Computed values

At the ωB97X-D3(BJ) level, the transition state of the gas-phase addition MoO2Br2 + SiH4 → MoO(SiH3)(OH)Br2 (singlet path) shows a H-Si distance (breaking bond) of 1.88 Å, a Mayer bond order (MBO) of the H–Si bond being broken of 0.26, a length of the developing molybdenum–silicon bond of 2.73 Å, a Mayer bond order of the developing molybdenum–silicon bond of 0.67, a length of the developing hydrogen–oxygen bond of 1.27 Å and a Mayer bond order of the developing hydrogen–oxygen bond of 0.40.

According to ωB97X-D3(BJ), the transition state of the gas-phase addition WOCl4 + SiH4 → W(SiH3)(OH)Cl4 (singlet path) has a H-Si distance (breaking bond) of 1.89 Å, a Mayer bond order (MBO) of the H–Si bond being broken of 0.28, a length of the developing tungsten–silicon bond of 2.72 Å, a Mayer bond order of the developing tungsten–silicon bond of 0.66, a length of the developing hydrogen–oxygen bond of 1.26 Å and a Mayer bond order of the developing hydrogen–oxygen bond of 0.40.

According to ωB97X-D3(BJ), the activated complex in the gas-phase addition reaction between MoO₂I₂ and SiH₄ that gives Mo(SiH₃O)(OH)I₂ (singlet PES) has a H-Si distance (breaking bond) of 1.80 Å, a Mayer bond order (MBO) of the H–Si bond being broken of 0.42, a length of the developing hydrogen–oxygen bond of 1.24 Å, a Mayer bond order of the developing hydrogen–oxygen bond of 0.45, a length of the developing silicon–oxygen bond of 1.97 Å and a Mayer bond order of the developing silicon–oxygen bond of 0.59.

At the ωB97X-D3(BJ) level, the transition state of the gas-phase reaction Ru(C2H5)Cp(CO) + SiH(OSiH3)3 → RuH(Si(OSiH3)3)(C2H5)Cp(CO) (singlet path; second reactant: a molecular model of a hydride; surface modeled: silica) shows a H-Si distance (breaking bond) of 1.47 Å, a Mayer bond order (MBO) of the H–Si bond being broken of 0.93, a length of the developing ruthenium–hydrogen bond of 2.66 Å, a Mayer bond order of the developing ruthenium–hydrogen bond of 0.04, a length of the developing ruthenium–silicon bond of 3.45 Å and a Mayer bond order of the developing ruthenium–silicon bond of 0.06.

At the ωB97X-D3(BJ) level, vapor-phase SiH₄ addition to MoOCl₃ producing Mo(SiH₃)(OH)Cl₃ shows a distance in the product between the formerly bonded H and Si atoms of 4.62 Å, a BO_Mayer(H–Si) of the broken bond in the product of 0.00, a Mo-Si distance in the product (new bond) of 2.53 Å, a Mayer's bond order for the new molybdenum-silicon bond in the reaction product of 0.92, a H-O distance in the product (new bond) of 0.97 Å and a Mayer's bond order for the new hydrogen-oxygen bond in the reaction product of 0.93.